First-principles data

## Sc2WAl3 in P63/mmc
r²SCAN results
average interband contribution to Im(ε) in the 800–2500 nm range: 36

## Os2GdSi2 in I4/mmm, #139
r²SCAN results
average interband contribution to Im(ε) in the 800–2500 nm range: 22

## Ag5S2F2 in C2/m, #12
r²SCAN results
average interband contribution to Im(ε) in the 800–2500 nm range: 7.6

## GaAu5Sb in P4/mmm, #123
r²SCAN results
average interband contribution to Im(ε) in the 800–2500 nm range: 59

## Ru2UGd in P4/mmm, #123
r²SCAN results
average interband contribution to Im(ε) in the 800–2500 nm range: 48

## Sn5InSe6 in C2/m, #12
r2SCAN+rVV10 results
average interband contribution to Im(ε) in the 800–2500 nm range: 23

## γ-molybdenum monocarbide in P-6m2, #187
r²SCAN results
average interband contribution to Im(ε) in the 800–2500 nm range: 8.3

## In2Cu2RhNiZr2 in P-4m2, #115
r²SCAN results
average interband contribution to Im(ε) in the 800–2500 nm range: 28

## Au12Pd5Ba2 in R-3m, #166
r²SCAN results
average interband contribution to Im(ε) in the 800–2500 nm range: 26

## AlAg3Sr2Ge4 in P-4m2, #115
r²SCAN results
average interband contribution to Im(ε) in the 800–2500 nm range: 18

## VMn4Al3 in P4/mmm
r²SCAN results
average interband contribution to Im(ε) in the 800–2500 nm range: 24

## CuIrRhTi in Pmmm, #47
r²SCAN results
average interband contribution to Im(ε) in the 800–2500 nm range: 33